First-principles data

KNa₃Pb₄Te₂Se₄ [R-3m] by r2SCAN+rVV10 -> mass per unit volume 5.94 g/cm^3, E_compound − E_competing phases 63 meV per atom, E_coh 3.15 eV atom⁻¹
Rb₂HfTe₃ [P2₁/c], temperature: 300 by r2SCAN+rVV10 -> lattice thermal conductivity along the c axis at 300 K (BTE, r2SCAN) 0.58 W m-1 K-1